Compound  Space group  System  Method  Remark  Result
C4H7I2NS2  Cc  at 2.5 GPa  PBEsol+D3  doubtful  electron effective mass m* 2.83 m₀
Cu<sub>2</sub>NiSnO<sub>4</sub>  P2/m  ↑↑↓↓  HSE  -  computed bandgap energy 1.97 eV
Zr3AlTe  Cmcm  -  r²SCAN  -  calculated density 5.803 g/cm^3; mean nearest-neighbour (NN) spacing 2.851 angstrom; cell parameter a 4.112 angstrom; unit cell dimension b 13.48 angstrom; unit cell dimension c 8.844 angstrom; mean distance between the tellurium site and the 6 closest atoms 2.972 angstrom
SrLaBiZrO6  R3  -  r²SCAN  -  ΔH<sub>f</sub> -3.02 eV/atom
PdS<sub>2</sub>  Pnnm  (100) biaxial strain, ε = +1.2%  LDA  -  density of states N(E) averaged over approximately E<sub>F</sub> ± 0.2 eV 0.543 states/eV per atom
C<sub>2</sub>N<sub>4</sub>O<sub>4</sub>Se<sub>3</sub>  C2/c  -  HSE06+D3  -  mean distance between the selenium site and the 2 closest atoms 1.771 angstrom
Y<sub>2</sub>ScAlO<sub>6</sub>  C2/m  -  WC  -  computed smallest direct gap 4.204 eV
CuPtNiGa  P4/nmm  -  MACE-MPA-0 (machine-learned potential)  -  lowest zone-center optical phonon frequency (negative if imaginary) 74.67 cm-1
ordered Sn<sub>0.1875</sub>Ge<sub>0.75</sub>Si<sub>0.0625</sub>  R3m  (0001) biaxial strain, ε = +1.6%  r²SCAN  -  cell parameter a 4.202 angstrom; unit cell dimension c 80.24 angstrom; calculated density 5.100 g/cm^3; mean nearest-neighbour (NN) spacing 2.501 angstrom; minimum distance from Si to its nearest neighbors 2.404 angstrom; longest Si–neighbour distance in the first coordination sphere 2.584 angstrom
CdI2-type VTe<sub>2</sub>  -  magnetic ordering: ferromagnetic  GGA-PBEsol  -  density of states N(E) averaged over approximately E<sub>F</sub> ± 0.4 eV 0.853 states/eV per atom; spin polarisation near the Fermi level 43.67 %; largest local spin magnetic moment μ<sub>spin</sub> 1.129 Bohr magnetons
Ti<sub>8</sub>Ru<sub>3</sub>Pd  P4/mmm  -  PET-OMat-S (machine-learned potential)  -  cell volume per atom 15.5 A^3/atom
RbYO2  P63/mmc  at 10 GPa  r2SCANh  -  computed bandgap energy 5.26 eV
In2AlB2N5  R3m  -  PET-OMat-S (machine-learned potential)  -  lowest zone-center optical phonon frequency (negative if imaginary) 26.40 cm-1
C<sub>3</sub>H<sub>9</sub>ClSi  P2<sub>1</sub>/m  under 2 GPa pressure  r2SCAN+D3(BJ)-ATM  -  computed smallest direct gap 6.791 eV
Co3CuAl3  R3m  +1.5% uniaxial strain along [0001]  HSE  -  net magnetic moment μ 0.73 μB per atom
LiAgPb<sub>2</sub>S<sub>3</sub>  Cm  -  HSE12s+SOC  -  electron effective mass m* 0.31 m₀